Relaxed structures from a DFT study of Ge on Si's site near the interface of pseudomorphic Si0.75Ge0.25 on Si(001)

They can include metastable forms and reference structures, such as a clean host or a free molecule. Learned potentials proposed many of the starting structures, and made any amorphous part.

A periodic cell (Ge31Si209), relaxed in HSE06:
240
Lattice="12.174 0 0 0 12.174 0 0 0 32.9198" pbc="T T T"
Si 7.915 0.599 0.685
Si 11.564 1.855 0.691
Si 3.037 3.032 0.71
Si 6.679 4.289 0.687
Ge 10.344 5.475 0.714
Si 1.83 6.684 0.707
Si 5.469 7.927 0.705
Ge 9.12 9.136 0.713
Ge 0.63 10.308 0.689
Si 4.27 11.565 0.714
Ge 0.013 0.026 2.087
Si 3.66 1.216 2.079
Ge 7.31 2.445 2.081
Si 10.97 3.633 2.105
Si 2.406 4.85 2.059
Si 6.107 6.111 2.053
Si 9.752 7.31 2.12
Si 1.231 8.478 2.108
Si 4.856 9.739 2.087
Si 8.47 10.98 2.087
Ge 4.249 5.497 3.437
Si 7.911 6.711 3.435
Si 1.866 0.611 3.467
Si 5.469 1.796 3.461
Si 9.164 3.03 3.477
Si 0.603 4.276 3.459
Si 11.582 7.894 3.476
Si 3.04 9.136 3.466
Si 6.669 10.354 3.461
Ge 10.305 11.57 3.498
Si 6.088 0.004 4.839
Si 3.61 7.32 4.84
Si 7.295 8.517 4.788
Si 10.975 9.709 4.828
Si 2.468 10.975 4.823
Si 9.719 1.246 4.896
Ge 1.209 2.435 4.87
Ge 4.869 3.626 4.878
Ge 8.533 4.88 4.854
Si 0.005 6.077 4.857
Si 7.886 0.643 6.223
Si 1.822 6.682 6.225
Ge 5.48 7.884 6.205
Ge 9.135 9.078 6.202
Ge 0.621 10.369 6.223
Si 4.261 11.618 6.2
Si 11.533 1.827 6.273
Si 3.03 3.05 6.287
Si 6.708 4.253 6.264
Si 10.384 5.464 6.253
Si -0.001 0.03 7.645
Si 3.656 1.226 7.621
Si 7.303 2.44 7.622
Si 10.958 3.651 7.641
Si 2.428 4.879 7.625
Si 6.08 6.051 7.626
Si 9.722 7.246 7.62
Si 1.208 8.498 7.582
Ge 4.881 9.787 7.599
Ge 8.54 10.977 7.614
Si 1.834 0.632 8.99
Si 5.476 1.856 8.981
Si 9.126 3.03 8.997
Si 0.614 4.267 9.003
Si 4.261 5.444 8.989
Si 7.903 6.646 8.975
Ge 11.554 7.916 9.004
Ge 3.005 9.144 9.001
Si 6.712 10.356 9.002
Si 10.377 11.576 9.026
Ge 6.117 0.028 10.378
Si 9.732 1.213 10.369
Si 1.254 2.454 10.359
Si 4.866 3.646 10.382
Si 8.485 4.842 10.354
Si 0.026 6.076 10.387
Ge 3.659 7.267 10.41
Ge 7.315 8.502 10.377
Si 10.952 9.763 10.414
Si 2.373 10.989 10.374
Ge 11.591 1.796 11.746
Ge 10.318 5.509 11.736
Si 7.952 0.628 11.789
Si 3.045 3.057 11.759
Si 6.687 4.256 11.752
Si 1.808 6.672 11.796
Si 5.499 7.871 11.797
Si 9.136 9.162 11.781
Si 0.607 10.342 11.771
Ge 4.219 11.58 11.762
Si 3.61 1.244 13.147
Si 7.321 2.453 13.126
Si 9.695 7.339 13.142
Si 1.239 8.525 13.125
Ge 10.956 3.659 13.179
Si 2.448 4.864 13.152
Si 6.097 6.06 13.158
Ge 4.878 9.713 13.183
Si 8.529 10.972 13.155
Si 0.01 12.133 13.165
Si 1.828 0.575 14.517
Ge 5.476 1.831 14.527
Si 9.089 3.071 14.537
Si 0.648 4.258 14.525
Si 4.266 5.476 14.525
Si 7.904 6.702 14.528
Ge 11.553 7.947 14.511
Si 10.353 11.555 14.52
Si 3.018 9.104 14.554
Si 6.729 10.36 14.55
Ge 9.716 1.221 15.913
Ge 1.23 2.416 15.921
Si 4.871 3.682 15.924
Si 8.508 4.886 15.905
Ge 0.018 6.073 15.931
Si 3.662 7.292 15.903
Si 7.309 8.525 15.9
Si 10.945 9.772 15.926
Si 2.433 10.945 15.899
Si 6.084 12.152 15.925
Si 7.878 0.595 17.307
Si 11.556 1.828 17.318
Si 3.076 3.053 17.303
Si 6.696 4.275 17.28
Si 10.32 5.46 17.29
Si 1.87 6.699 17.303
Si 5.483 7.918 17.265
Si 9.123 9.133 17.274
Si 0.61 10.364 17.271
Si 4.252 11.555 17.272
Si 3.662 1.211 18.645
Si 7.295 2.442 18.645
Si 6.08 6.096 18.642
Si 9.71 7.297 18.624
Si 1.251 8.542 18.623
Si 4.873 9.738 18.639
Si 10.945 3.654 18.664
Si 2.442 4.868 18.664
Si 8.516 10.948 18.654
Si 0.001 12.172 18.657
Si 1.832 0.608 20.007
Si 5.479 1.826 20.012
Si 9.118 3.043 20.015
Si 0.609 4.255 20.013
Si 4.266 5.48 20.016
Si 7.902 6.7 20.007
Ge 11.569 7.913 20.002
Si 3.054 9.137 20.008
Si 6.692 10.345 20.011
Si 10.342 11.569 20.011
Si 6.088 -0.001 21.371
Si 9.733 1.22 21.372
Si 1.219 2.43 21.369
Si 4.871 3.652 21.373
Si 8.517 4.874 21.369
Si 0.01 6.062 21.392
Si 3.652 7.307 21.371
Si 7.301 8.523 21.373
Si 10.946 9.764 21.39
Si 2.438 10.959 21.37
Si 7.912 0.605 22.734
Si 11.564 1.826 22.729
Si 3.042 3.046 22.73
Si 6.696 4.261 22.733
Si 10.344 5.473 22.734
Si 1.831 6.695 22.738
Si 5.476 7.914 22.733
Si 9.124 9.133 22.738
Si 0.611 10.355 22.734
Si 4.262 11.568 22.731
Si 0 0.005 24.095
Si 3.651 1.22 24.09
Si 7.305 2.433 24.091
Si 10.954 3.649 24.094
Si 2.437 4.869 24.095
Si 6.086 6.087 24.092
Si 9.739 7.303 24.091
Si 1.215 8.524 24.091
Si 4.869 9.741 24.091
Si 8.518 10.958 24.099
Si 5.478 1.826 25.45
Si 3.042 9.134 25.449
Si 1.826 0.615 25.453
Si 9.129 3.039 25.454
Si 0.608 4.263 25.451
Si 4.262 5.477 25.453
Si 7.914 6.694 25.451
Si 11.564 7.914 25.452
Si 6.692 10.348 25.455
Si 10.348 11.567 25.454
Si 6.083 0 26.813
Si 9.739 1.217 26.818
Si 1.218 2.44 26.814
Si 4.87 3.651 26.811
Si 8.519 4.866 26.811
Si 12.172 6.088 26.812
Si 3.651 7.306 26.806
Si 7.306 8.52 26.81
Si 10.956 9.74 26.812
Si 2.434 10.961 26.809
Si 7.908 0.608 28.172
Si 11.567 1.83 28.175
Si 3.046 3.047 28.172
Si 6.693 4.257 28.173
Si 10.345 5.474 28.17
Si 1.827 6.699 28.168
Si 5.478 7.91 28.165
Si 9.13 9.132 28.172
Si 0.611 10.35 28.169
Si 4.257 11.568 28.173
Si 0.005 0.002 29.529
Si 3.651 1.222 29.535
Si 7.299 2.431 29.535
Si 10.956 3.654 29.539
Si 2.437 4.875 29.529
Si 6.078 6.084 29.528
Si 9.733 7.301 29.526
Si 1.221 8.525 29.529
Si 4.872 9.735 29.522
Si 8.52 10.959 29.533
Si 1.828 0.61 30.894
Si 5.474 1.827 30.902
Si 9.124 3.039 30.892
Si 0.616 4.266 30.891
Si 4.256 5.481 30.898
Si 7.902 6.697 30.882
Si 11.564 7.908 30.876
Si 3.054 9.125 30.888
Si 6.69 10.349 30.888
Si 10.351 11.574 30.885
Si 8.494 4.867 32.236
Si 0.02 6.098 32.244
Si 7.274 8.515 32.241
Si 10.953 9.735 32.218
Si 2.475 10.961 32.239
Si 9.743 1.218 32.258
Si 1.22 2.438 32.254
Si 4.856 3.654 32.263
Si 3.65 7.305 32.266
Si 6.086 12.171 32.258

A periodic cell (Ge61Si419), relaxed in HSE06:
480
Lattice="12.174 12.174 0 -12.174 12.174 0 0 0 32.9198" pbc="T T T"
Si -0.61 1.855 0.691
Ge -1.831 5.475 0.713
Si 1.83 6.684 0.707
Si -6.706 7.927 0.705
Si 5.469 7.927 0.705
Ge -3.054 9.135 0.713
Ge 9.12 9.136 0.712
Ge 0.63 10.307 0.689
Si -7.904 11.565 0.714
Si 4.27 11.565 0.714
Si -4.26 12.773 0.685
Si 7.914 12.773 0.685
Si -0.611 14.029 0.691
Si -9.137 15.205 0.709
Si 3.037 15.205 0.709
Si -5.495 16.462 0.687
Si 6.679 16.462 0.687
Ge -1.831 17.649 0.713
Si 1.83 18.857 0.707
Ge 0.63 22.481 0.689
Ge 0.013 0.026 2.086
Si -1.205 3.632 2.105
Si 2.405 4.849 2.059
Si -6.068 6.11 2.052
Si 6.106 6.11 2.052
Si -2.422 7.31 2.12
Si 1.231 8.478 2.108
Si -7.318 9.739 2.086
Si 4.856 9.739 2.086
Si -3.704 10.98 2.087
Si 8.47 10.98 2.087
Ge 0.013 12.2 2.086
Si -8.515 13.389 2.079
Si 3.659 13.389 2.079
Ge -4.864 14.618 2.081
Ge 7.31 14.618 2.081
Si -1.205 15.807 2.105
Si 2.405 17.023 2.059
Si -2.422 19.484 2.119
Si 1.231 20.652 2.107
Ge 4.248 5.497 3.437
Si -4.263 6.711 3.436
Ge 4.248 17.671 3.437
Si -4.263 18.885 3.436
Si -3.01 3.029 3.477
Si 0.603 4.276 3.459
Si -0.592 7.893 3.476
Si -9.134 9.136 3.466
Si 3.04 9.136 3.466
Si -5.505 10.354 3.461
Si 6.669 10.354 3.461
Ge -1.869 11.569 3.497
Ge 10.305 11.569 3.498
Si -10.309 12.785 3.467
Si 1.865 12.785 3.467
Si -6.705 13.97 3.461
Si 5.469 13.97 3.461
Si -3.01 15.204 3.477
Si 0.603 16.45 3.459
Si -0.592 20.067 3.476
Si 3.61 7.32 4.84
Si -4.879 8.517 4.788
Si 7.295 8.517 4.788
Si -1.2 9.708 4.828
Si -9.706 10.975 4.823
Si 2.468 10.975 4.823
Si -6.086 12.177 4.839
Si 6.088 12.177 4.839
Si 3.61 19.494 4.84
Si -1.2 21.882 4.828
Ge 1.209 2.435 4.87
Ge -3.641 4.879 4.854
Si 0.005 6.077 4.857
Si -2.455 13.42 4.896
Si 9.719 13.419 4.896
Ge 1.209 14.609 4.87
Ge -7.305 15.8 4.877
Ge 4.869 15.8 4.878
Ge -3.641 17.054 4.854
Si 0.005 18.251 4.857
Si 1.822 6.682 6.225
Ge -6.694 7.883 6.205
Ge 5.48 7.884 6.205
Ge -3.039 9.078 6.202
Ge 0.62 10.369 6.223
Si -7.913 11.618 6.201
Si 4.261 11.618 6.201
Si -4.288 12.816 6.224
Si 7.886 12.816 6.224
Si 1.822 18.856 6.225
Ge -3.039 21.252 6.203
Ge 0.621 22.543 6.223
Si -0.641 1.826 6.274
Si 3.03 3.05 6.287
Si -1.79 5.464 6.253
Si -0.641 14 6.274
Si 3.03 15.224 6.287
Si -5.466 16.426 6.265
Si 6.708 16.426 6.265
Si -1.79 17.638 6.253
Si -0.001 0.029 7.645
Si -1.216 3.651 7.641
Si 2.428 4.878 7.625
Si -2.452 7.246 7.62
Si 1.208 8.498 7.582
Ge -7.292 9.787 7.599
Ge 4.882 9.787 7.6
Ge -3.634 10.976 7.614
Ge 8.54 10.976 7.614
Si -0.001 12.203 7.645
Si -8.518 13.399 7.621
Si 3.656 13.399 7.621
Si -4.871 14.614 7.622
Si 7.303 14.614 7.622
Si -1.216 15.825 7.642
Si 2.428 17.052 7.625
Si -6.094 18.225 7.626
Si 6.08 18.225 7.626
Si -2.452 19.42 7.62
Si 1.208 20.672 7.583
Si 0.614 4.267 9.003
Si 4.261 5.444 8.99
Si -4.27 6.646 8.976
Ge -0.619 7.915 9.005
Ge 3.005 9.144 9.002
Si -5.462 10.355 9.003
Si 6.711 10.356 9.003
Si -1.797 11.576 9.027
Si 10.377 11.576 9.027
Si -10.34 12.806 8.991
Si 1.833 12.806 8.991
Si -6.698 14.029 8.982
Si 5.476 14.029 8.982
Si -3.049 15.204 8.998
Si 9.125 15.204 8.998
Si 0.614 16.441 9.003
Si 4.261 17.617 8.991
Si -4.271 18.82 8.976
Ge -0.619 20.09 9.005
Ge 3.005 21.318 9.002
Si 1.254 2.454 10.36
Si -3.689 4.842 10.355
Si 0.027 6.075 10.387
Ge 3.658 7.267 10.41
Ge -4.858 8.502 10.378
Ge 7.315 8.502 10.378
Si -1.221 9.763 10.414
Si -9.8 10.988 10.375
Si 2.374 10.988 10.374
Ge -6.056 12.201 10.378
Ge 6.118 12.202 10.38
Si -2.442 13.386 10.369
Si 9.731 13.386 10.369
Si 1.254 14.628 10.36
Si -7.308 15.819 10.383
Si 4.866 15.819 10.384
Si -3.69 17.016 10.355
Si 0.027 18.25 10.387
Ge 3.659 19.441 10.411
Si -1.221 21.937 10.414
Ge -0.583 1.796 11.747
Ge -1.856 5.509 11.737
Ge -0.583 13.97 11.747
Ge -1.856 17.683 11.737
Si 3.045 3.057 11.76
Si 1.808 6.672 11.796
Si -6.674 7.871 11.798
Si 5.499 7.872 11.798
Si -3.037 9.162 11.782
Si 9.137 9.162 11.782
Si 0.607 10.342 11.772
Ge -7.954 11.579 11.764
Ge 4.218 11.58 11.763
Si -4.222 12.802 11.79
Si 7.953 12.803 11.791
Si 3.044 15.23 11.761
Si -5.488 16.43 11.754
Si 6.688 16.429 11.754
Si 1.808 18.846 11.796
Si 0.607 22.516 11.772
Si -2.478 7.339 13.143
Si 1.239 8.524 13.126
Si -8.564 13.418 13.148
Si -4.853 14.627 13.126
Si 7.322 14.629 13.128
Si -2.479 19.513 13.143
Si 1.24 20.698 13.126
Ge -1.219 3.659 13.179
Si 2.448 4.864 13.152
Ge -7.294 9.712 13.186
Ge 4.877 9.712 13.184
Si -3.644 10.972 13.156
Si 8.529 10.972 13.156
Si 0.011 12.133 13.166
Si 3.609 13.416 13.15
Ge -1.218 15.833 13.179
Si 2.448 17.038 13.152
Si -6.079 18.234 13.16
Si 6.098 18.234 13.159
Si 0.01 24.306 13.165
Si 0.648 4.257 14.526
Si 4.263 5.478 14.53
Si -4.269 6.702 14.53
Ge -0.621 7.946 14.513
Si -1.821 11.555 14.521
Si 10.353 11.555 14.521
Si -10.345 12.748 14.517
Si 1.827 12.746 14.521
Ge -6.698 14.005 14.528
Ge 5.476 14.004 14.529
Si -3.085 15.246 14.538
Si 9.091 15.248 14.542
Si 0.649 16.431 14.526
Si 4.266 17.65 14.526
Si -4.27 18.876 14.529
Ge -0.621 20.12 14.512
Si 3.017 9.104 14.555
Si -5.441 10.359 14.554
Si 6.729 10.36 14.551
Si 3.019 21.278 14.555
Ge 1.23 2.416 15.921
Si -3.663 4.89 15.911
Ge 0.019 6.072 15.932
Si 3.657 7.293 15.909
Si -4.86 8.524 15.906
Si 7.308 8.525 15.901
Si -1.229 9.772 15.927
Si -9.74 10.945 15.899
Si 2.431 10.941 15.904
Si -6.089 12.152 15.926
Si 6.084 12.152 15.926
Ge -2.457 13.395 15.913
Ge 9.716 13.395 15.913
Ge 1.231 14.59 15.922
Si -7.303 15.856 15.924
Si 4.872 15.856 15.924
Si -3.666 17.06 15.905
Ge 0.019 18.247 15.932
Si 3.663 19.466 15.904
Si -1.229 21.946 15.927
Si -0.619 1.828 17.318
Si -1.85 5.466 17.297
Si 1.864 6.701 17.311
Si -6.689 7.919 17.266
Si 5.482 7.918 17.266
Si -3.045 9.131 17.281
Si 9.122 9.133 17.274
Si 0.607 10.358 17.279
Si -7.922 11.555 17.273
Si 4.251 11.554 17.273
Si -4.296 12.769 17.308
Si 7.877 12.769 17.308
Si -0.618 14.002 17.318
Si -9.098 15.227 17.303
Si 3.077 15.227 17.304
Si -5.478 16.449 17.28
Si 6.697 16.45 17.281
Si -1.854 17.634 17.291
Si 1.872 18.873 17.304
Si 0.61 22.538 17.272
Si -6.086 6.098 18.643
Si 6.08 6.095 18.642
Si -2.435 7.306 18.645
Si 1.222 8.531 18.645
Si -7.3 9.738 18.639
Si 4.866 9.735 18.64
Si -8.512 13.386 18.644
Si 3.662 13.385 18.645
Si -4.878 14.616 18.645
Si 7.296 14.616 18.646
Si -2.464 19.47 18.624
Si 1.251 20.716 18.623
Si -1.229 3.654 18.664
Si 2.442 4.867 18.663
Si -3.657 10.948 18.654
Si 8.513 10.947 18.654
Si 0 12.172 18.656
Si 12.173 12.172 18.657
Si -1.228 15.828 18.664
Si 2.446 17.043 18.664
Si 0.606 4.264 20.012
Si 4.265 5.481 20.016
Si -4.263 6.703 20.008
Si -0.606 7.913 20.003
Si -9.12 9.139 20.009
Si 3.045 9.134 20.009
Si -5.481 10.345 20.011
Si 6.688 10.343 20.011
Si -1.828 11.56 20.01
Si 10.34 11.569 20.011
Si -10.344 12.787 20.007
Si 1.832 12.782 20.007
Si -6.695 14 20.012
Si 5.479 14 20.013
Si -3.053 15.213 20.015
Si 9.119 15.218 20.015
Si 0.611 16.43 20.013
Si 4.27 17.657 20.016
Si -4.271 18.872 20.007
Ge -0.605 20.087 20.002
Si 1.217 2.437 21.369
Si -3.658 4.875 21.369
Si 0 6.091 21.37
Si 3.652 7.307 21.371
Si -4.873 8.522 21.373
Si 7.3 8.522 21.373
Si -1.218 9.736 21.369
Si -9.737 10.962 21.369
Si 2.439 10.958 21.37
Si -6.085 12.173 21.37
Si 6.088 12.173 21.37
Si -2.438 13.387 21.371
Si 9.733 13.394 21.371
Si 1.219 14.603 21.369
Si -7.303 15.826 21.373
Si 4.871 15.827 21.373
Si -3.656 17.045 21.368
Si 0.01 18.236 21.391
Si 3.652 19.482 21.37
Si -1.228 21.938 21.39
Si -0.611 1.827 22.728
Si 3.041 3.047 22.73
Si -1.828 5.48 22.727
Si 1.825 6.699 22.731
Si -6.698 7.914 22.733
Si 5.476 7.913 22.733
Si -3.044 9.13 22.731
Si 9.124 9.133 22.738
Si 0.609 10.349 22.727
Si -7.913 11.569 22.731
Si 4.262 11.568 22.731
Si -4.261 12.778 22.733
Si 7.912 12.779 22.733
Si -0.61 13.999 22.728
Si 3.043 15.22 22.73
Si -5.478 16.434 22.733
Si 6.696 16.435 22.733
Si -1.83 17.647 22.733
Si 1.831 18.869 22.737
Si 0.611 22.53 22.734
Si 0 0.006 24.094
Si -1.219 3.654 24.088
Si 2.433 4.872 24.09
Si -6.089 6.087 24.092
Si 6.086 6.086 24.091
Si -2.436 7.303 24.09
Si 1.216 8.524 24.09
Si -7.305 9.742 24.09
Si 4.869 9.741 24.091
Si -3.652 10.955 24.093
Si 8.518 10.957 24.098
Si -0.002 12.174 24.089
Si -8.523 13.395 24.089
Si 3.651 13.394 24.09
Si -4.869 14.606 24.09
Si 7.305 14.607 24.091
Si -1.22 15.822 24.093
Si 2.437 17.043 24.095
Si -2.435 19.477 24.09
Si 1.215 20.699 24.09
Si -3.044 3.042 25.45
Si 0.607 4.264 25.45
Si 4.259 5.478 25.449
Si -9.132 9.134 25.448
Si 3.042 9.134 25.448
Si 1.824 12.786 25.449
Si -6.697 14 25.448
Si 5.477 14 25.449
Si -4.261 6.694 25.45
Si -0.61 7.914 25.45
Si -5.48 10.347 25.451
Si 6.692 10.348 25.455
Si -1.826 11.566 25.453
Si 10.348 11.567 25.453
Si -10.348 12.789 25.452
Si -3.045 15.212 25.453
Si 0.607 16.436 25.45
Si 4.262 17.651 25.453
Si -4.26 18.867 25.45
Si -0.61 20.088 25.451
Si 1.217 2.441 26.812
Si -3.655 4.866 26.81
Si -0.002 6.088 26.811
Si 3.651 7.306 26.805
Si -4.869 8.52 26.809
Si 7.305 8.52 26.809
Si -1.218 9.739 26.811
Si -9.74 10.961 26.808
Si 2.434 10.96 26.808
Si -6.09 12.174 26.809
Si 6.083 12.175 26.812
Si -2.435 13.39 26.816
Si 9.739 13.393 26.815
Si 1.217 14.612 26.811
Si -7.305 15.826 26.808
Si 4.87 15.824 26.81
Si -3.655 17.039 26.81
Si -0.002 18.262 26.811
Si 3.65 19.48 26.806
Si -1.218 21.914 26.811
Si -0.607 1.831 28.174
Si 3.045 3.047 28.17
Si -1.83 5.474 28.169
Si 1.827 6.699 28.168
Si -6.696 7.91 28.164
Si 5.478 7.91 28.164
Si -3.045 9.132 28.171
Si 9.13 9.133 28.171
Si 0.61 10.35 28.168
Si -7.916 11.567 28.171
Si 4.257 11.568 28.172
Si -4.266 12.781 28.171
Si 7.909 12.783 28.17
Si -0.607 14.004 28.174
Si 3.045 15.219 28.17
Si -5.482 16.431 28.171
Si 6.693 16.431 28.172
Si -1.83 17.648 28.169
Si 1.827 18.873 28.168
Si 0.611 22.524 28.168
Si -1.218 3.654 29.538
Si 2.437 4.874 29.527
Si 6.078 6.084 29.527
Si -2.441 7.301 29.525
Si 1.221 8.525 29.528
Si -7.302 9.735 29.521
Si 4.872 9.735 29.521
Si -3.654 10.959 29.532
Si 8.52 10.96 29.531
Si -12.169 12.176 29.528
Si 0.005 12.176 29.528
Si -8.522 13.396 29.533
Si 3.651 13.396 29.534
Si -4.876 14.605 29.533
Si 7.298 14.605 29.534
Si -1.218 15.827 29.538
Si 2.436 17.048 29.527
Si 6.078 18.258 29.527
Si -2.441 19.475 29.525
Si 1.221 20.699 29.528
Si 0.616 4.265 30.89
Si 4.256 5.48 30.898
Si -4.273 6.696 30.882
Si -0.611 7.908 30.876
Si -9.12 9.125 30.887
Si 3.054 9.125 30.888
Si -5.484 10.349 30.887
Si 6.69 10.35 30.887
Si -1.823 11.574 30.884
Si 10.351 11.574 30.884
Si -10.346 12.784 30.893
Si 1.827 12.784 30.894
Si -6.701 14.001 30.901
Si 5.473 14.001 30.902
Si -3.05 15.213 30.891
Si 9.124 15.213 30.892
Si 0.616 16.439 30.89
Si 4.255 17.654 30.897
Si -4.273 18.87 30.882
Si -0.611 20.082 30.875
Si -3.68 4.867 32.236
Si 0.02 6.098 32.243
Si -4.901 8.515 32.24
Si 7.274 8.515 32.24
Si -1.221 9.735 32.218
Si -9.699 10.961 32.238
Si 2.475 10.96 32.238
Si -3.68 17.04 32.235
Si 0.019 18.272 32.243
Si -1.221 21.909 32.217
Si 1.22 2.438 32.253
Si 3.649 7.305 32.265
Si -6.088 12.171 32.257
Si 6.086 12.171 32.257
Si -2.432 13.392 32.258
Si 9.743 13.392 32.258
Si 1.219 14.612 32.253
Si -7.318 15.828 32.262
Si 4.855 15.828 32.262
Si 3.649 19.478 32.265
